DFT results

Q: What does DFT-LDA give for a (111) slab of cubic SnCs2I6 (Fm-3m, no. 225) (7.0 Å film)?
A: The valence band maximum below the vacuum level is 5.98 eV.
Experiment gives SnCs2I6 (Fm-3m) an ionisation energy of 5.92 eV (approximate value, X-ray photoelectron spectroscopy).